DFT results

The mean line of the regular Al atoms inside the In0.5Al0.5As in a stack of coherently strained In$_{0.5}$Al$_{0.5}$As on In$_{0.5}$Ga$_{0.5}$As(001) was studied in PBEsol on HSE06 geometries (remark: one small model of the interface; the alloy is an ordered stand-in; the frozen core made Al's shifts 12% off in test molecules), where its standard deviation over atoms of the initial-state Al 2p shift equals 0.00 eV.

The mean line of the regular Al atoms inside the amorphous Al2O3 in a stack of a-Al$_2$O$_3$ on bixbyite-type In$_2$O$_3$(001) was studied in PBEsol on HSE06 geometries (remark: one small model of the interface; the frozen core made Al's shifts 12% off in test molecules), where its standard deviation over atoms of the initial-state Al 2p shift equals 0.36 eV.

The mean line of the regular Al atoms 3 to 5.5 Å from the metal in the amorphous Al2O3 in a stack of Ru(0001)/a-Al$_2$O$_3$/Ru(0001) was studied in PBEsol on r²SCAN geometries (remark: one small model of the interface; the stack has a lower, rebuilt form; the frozen core made Al's shifts 12% off in test molecules), where its standard deviation over atoms of the initial-state Al 2p shift equals 0.21 eV.

The mean line of the regular Al atoms inside the amorphous Al2O3 in a stack of amorphous Al$_2$O$_3$ with an amorphous ZrO$_2$ overlayer was studied in PBEsol on HSE06 geometries (remark: one small model of the interface; the frozen core made Al's shifts 12% off in test molecules), where its standard deviation over atoms of the initial-state Al 2p shift equals 0.24 eV.

Within PBEsol on HSE06 geometries, the mean line of the regular Al atoms inside the amorphous Al2O3 in a stack of amorphous Al2O3 on amorphous InGaZnO4 (remark: one small model of the interface; the frozen core made Al's shifts 12% off in test molecules) is found to have a standard deviation over atoms of the initial-state Al 2p shift of 0.38 eV.